Simulation summary

ZnOsF6 (space group R-3) by r²SCAN (remark: doubtful: the run may have ended in a false, metastable or unconverged electronic or spin state) => density of states within about 0.4 eV of the Fermi level 0.368 states/eV per atom, spin polarisation near the Fermi level -100 %, largest spin moment on one atom 1.203 μB
Ti4PbSn (space group Amm2, orthorhombic) by r2SCAN-L => density of states within about 0.4 eV of the Fermi level 0.953 states/eV per atom
Sr3Pd3Ga2Sn (space group Amm2) by LDA (remark: doubtful: the cells may differ in a second way, such as a distortion that only some of them made, so their differences needn't come from the stated change) => density of states within about 0.4 eV of the Fermi level 0.486 states/eV per atom
MoIrCo2 (space group P4/mmm, tetragonal) by BEEF-vdW => density of states within about 0.4 eV of the Fermi level 0.975 states/eV per atom, spin polarisation near the Fermi level 2.62 %, largest spin moment on one atom 0.462 μB
SrIn5 (space group F-43m) by OFR2 => density of states within about 0.4 eV of the Fermi level 0.557 states/eV per atom
LaRhGa5 (space group P4/mmm), In substituting for Ga (12-fold site), 1 in 20 by HSE06 => density of states within about 0.4 eV of the Fermi level 0.269 states/eV per atom
Zn3In2Ge3N8 (space group Cmm2, orthorhombic), neutral missing zinc atom (2-fold site), 32-atom supercell by HSE06 (remark: doubtful: the cell, or its vacuum, may be too small for this result) => density of states within about 0.4 eV of the Fermi level 0.026 states/eV per atom
PtCu3 (space group R-3m, rhombohedral) by PBEsol => density of states within about 0.4 eV of the Fermi level 0.366 states/eV per atom
TaMo3Se6Te2 (space group P3m1, trigonal), antimony atom occupying a molybdenum lattice site (site 2 of 3), on 1 of 9 sublattice sites by r²SCAN => density of states within about 0.4 eV of the Fermi level 0.269 states/eV per atom, spin polarisation near the Fermi level -2.56 %, largest spin moment on one atom 0.359 μB
Mg3ZrCu8 (space group P3m1, trigonal), iron atom occupying a copper lattice site (site 1 of 4), on 1 of 24 sublattice sites by PBEsol => density of states within about 0.4 eV of the Fermi level 0.489 states/eV per atom, spin polarisation near the Fermi level -11.09 %, net spin moment of the cell 2.95 μB, largest spin moment on one atom 2.571 μB
La4Rh3 (space group I-43d, cubic), neutral missing rhodium atom, 28-atom supercell by r2SCAN+SOC (remark: doubtful: the average over energy may be far from the value at the Fermi level itself, and can even change the other way) => density of states within about 0.4 eV of the Fermi level 0.610 states/eV per atom
V3W (space group Fm-3m, cubic), neutral missing vanadium atom (next to 4 V and 4 W), 32-atom supercell by SG4 => density of states within about 0.4 eV of the Fermi level 1.296 states/eV per atom
AlB2-type yttrium diboride, titanium atom occupying an yttrium lattice site, on 1 of 8 sublattice sites by LDA (VWN) => density of states within about 0.4 eV of the Fermi level 0.344 states/eV per atom
Fe7Al4Ge6 (space group Im-3m, cubic), mercury atom occupying an aluminum lattice site, on 1 of 8 sublattice sites by AM05 => density of states within about 0.4 eV of the Fermi level 0.635 states/eV per atom, spin polarisation near the Fermi level -61.67 %, net spin moment of the cell 17.79 μB, largest spin moment on one atom 1.682 μB
CoRuCu10 (space group Cm) by HSE06 => density of states within about 0.4 eV of the Fermi level 0.332 states/eV per atom, spin polarisation near the Fermi level -17.92 %, largest spin moment on one atom 2.094 μB
VRh2Ga (space group I4/mmm, tetragonal), neutral missing vanadium atom, 32-atom supercell by r²SCAN => density of states within about 0.4 eV of the Fermi level 0.617 states/eV per atom, net spin moment of the cell 0.000 μB, largest spin moment on one atom 0.000 μB